Calculated properties

Formula; Symmetry; Theory; Volume [Å³/atom]
orthorhombic La2CrCo2Ga5; No. 72; PBE; 19